DFT results

We ran r2SCAN+rVV10 on Mo1 Se6 W2 (P6_3/mcm, #193) and found that its shear modulus is 28 GPa and its Young's modulus is 70 GPa.